Crystal; Space group; Theory; Result
LaSc3O5; #63; r2SCAN; formation energy -3.46 eV/atom
Li3Ba3CuZnGe2SiS12; #1; r2SCAN; calculated band gap 2.70 eV
YZrFe6B4; #47; r2SCAN; "shear modulus 103 GPa; Young's modulus 261 GPa"
Ti2NbPt6; #71; r2SCAN; calculated band gap 0.00 eV